MACE-MPA-0 (machine-learned potential) gives the hafnium molybdenum silicide HfMoSi (Pnma, No. 62) a formation energy of -0.72 eV/atom.
LDA gives Y2ScAlN4 (R3m) (remark: doubtful: it includes the strain energy of another functional's geometry) a formation energy of -1.85 eV/atom.